Calculated properties

| Formula | Symmetry | Theory | Energy of formation [eV/atom] |
|---|---|---|---|
| RaIrPtSe6 | P312 | DFT (PBEsol) | -0.43 |